CH<sub>3</sub>C(CH<sub>2</sub>)OH adsorbed on the (100) facet of RuAl with Al as the terminating layer
functional: detailed balance with unit sticking on r2SCAN+rVV10//rev-vdW-DF2
remark: the same calculation in rev-vdW-DF2 missed its lab check on binding energies
log10 of the thermal desorption rate constant k<sub>des</sub> in s⁻¹ at 200 °C: 4.6
log10 of the thermal desorption rate constant k<sub>des</sub> in s⁻¹ at 300 °C: 6.9
log10 of the thermal desorption rate constant k<sub>des</sub> in s⁻¹ at 400 °C: 8.5

hydrogenated amorphous silicon carbide (SiC:H) with 42% H (modelled as Si40C44H60), reaction Si-CH3 + H2 → Si-H + CH4 of one molecule with one Si-CH3 bond, at one 1.89 Å bond picked for a low transition state, with the attacked Si bonded to 3 C and 1 Si, and the leaving C to 3 H and 1 Si at angles of 107°, 107° and 119° to the bond
functional: transition-state theory on r2SCAN+rVV10
remark: not checked against measurements; the glass is a bond-switching model; other bonds change too; may be several orders of magnitude too high; no tunnelling or back reaction
common logarithm of the rate constant in s⁻¹ at T = 25 °C, given a molecule neighboring the bond: -25.7
base-10 logarithm of the per-bond reaction rate in s⁻¹ under equilibrium with the gas phase (p = 1 bar, T = 25 °C): -38.2

Si–Si bond cleavage in the silicon cluster model Si(OH)<sub>3</sub>-SiH<sub>3</sub> by HF<sub>2</sub>⁻ in the presence of NH<sub>4</sub>⁺ in aqueous solution, associative route in 1 M pre-associated etchant with 3 extra explicit solvent waters
functional: r2SCAN-D4/SMD//B3LYP-D4
remark: this method missed its lab check
relative Gibbs energy of IM3 at 25 °C (bond broken, new group bound to the center, separated reactants = 0): 40.3 kJ mol⁻¹
ΔG‡ of TS4 measured from the separated reactants at 25 °C (step with 2 H transfers): 54.0 kJ mol⁻¹
ΔG of the product complex vs. separated reactants (25 °C): -109.9 kJ mol⁻¹

gas-phase dissociative ionization e⁻ + MoCpMe(CO) → MoMe(CO)⁺ + Cp + 2 e⁻
functional: B2GP-PLYP-D3(BJ)//ωB97X-D3(BJ)
remark: not checked against measurements; a ground state's spin is unsure
thermochemical reaction threshold ΔE(0 K): 11.03 eV

silicon-I, point defect W<sub>i</sub>, charge +1, spin 1/2, about C3v symmetry, nucleus: Si with 4 Si at 2.34 to 2.35 Å, 4.84 Å from the atom with the most spin
functional: HSE
remark: sensitive to the k-mesh; rough, as it's sensitive to the k-mesh; the isotropic part lacks core polarization
smallest-magnitude principal value of the ²⁹Si hyperfine tensor: -37.9 MHz
intermediate-magnitude principal value of the ²⁹Si hyperfine tensor: -37.9 MHz
largest-magnitude principal component of A(²⁹Si): -63.6 MHz

amorphous InGaZnO<sub>4</sub> quenched at 270 K/ps, O atom (bonded to 1 Ga and 3 Zn at 1.91 to 2.12 Å), no defects, quench #2
functional: HSE06 on r2SCAN geometries
remark: such values missed their lab check; a learned potential made the glass
¹⁷O C_Q: 3.00 MHz

amorphous InGaZnO_x (In/Ga/Zn molar ratio 5/1/6), O atom (neighbours Zn at 1.91 Å (which has 4 O), In at 2.06 Å (5 O), In at 2.20 Å (6 O), Zn at 2.26 Å (5 O)), no defects, quench #2
functional: LAK ΔSCF on r2SCAN geometries
remark: not checked against measurements; a learned potential made the glass
O 1s BE shift vs. mean O BE of the defect-free film: -0.31 eV

gas-phase dissociative electron attachment e⁻ + TaCl5(NMe3) → TaCl4(NMe3)⁻ + Cl
functional: B2GP-PLYP-D3(BJ)//ωB97X-D3(BJ)
remark: not checked against measurements
thermochemical reaction threshold ΔE(0 K): 2.20 eV

gas-phase dissociation AsHMe⁺ → AsH⁺ + CH3
functional: ωB97M-V//ωB97X-D3(BJ)
remark: not checked against measurements
reaction energy for dissociation at 0 K: 3.52 eV

the first transition state in the aqueous cleavage of the Si-N bond of Si(NH2)2F-NHSiH3 (a cluster model of silicon nitride) by H3PO4, 2 further explicit waters, etchant at 1 mol/L, associative path; at this point: Si-O forms
functional: ωB97M-V/SMD//B3LYP-D4
Wiberg index of the scissile Si–N bond to the leaving group: 0.83
IAO-derived charge of the silicon center: 1.89 e
partial charge on the leaving nitrogen from intrinsic atomic orbital analysis: -1.20 e
Wiberg bond index (WBI) for the incipient Si–O bond: 0.06

CH<sub>3</sub>NC(CH<sub>2</sub>)NCH<sub>3</sub>* dissociation to CH<sub>3</sub>NCNCH<sub>3</sub>* + CH<sub>2</sub>* on CoSi<sub>2</sub>(111)-Si
functional: RPBE//rev-vdW-DF2
remark: no saddle, as the path falls straight to the products
barrier along the proposed path, relative to the adsorbed reactant: 0.99 eV

HfO<sub>2</sub>:La (6.25 cat%) in the monoclinic P21/c phase with compensating V_O on 1.56% of sites, epitaxially strained to the (111) plane of the polar phase at +1% biaxial strain, in its own lowest-energy orientation, single Hf<sub>30</sub>La<sub>2</sub>O<sub>63</sub> SQS
functional: LDA
remark: not checked against measurements
shortest axis of the pseudocubic unit cell: 4.903 Å
intermediate edge length of the pseudocubic cell: 5.051 Å
max(a<sub>pc</sub>, b<sub>pc</sub>, c<sub>pc</sub>): 5.262 Å